DFT results

According to PBEsol at r2SCAN's lattice, the (Si_Ga–N_P) defect complex in 3C-GaP (Cs geometry, charge q = -1) has a bond length r(N–Si) at the defect centre (64-site cell, one-point Brillouin-zone sampling) of 1.742 Å. According to DD-r2SCAN, Si_La in hexagonal La2O3 (P-3m1) (total magnetic moment 1 μB for q = 0 and 0 μB for q = -1, metastable configuration at q = -1) (remark: one charge is never the lowest (negative U); depends on the cell's size; such values missed their lab check) has a vertical electron photoionization energy of the defect in charge state -1 of 1.38 eV.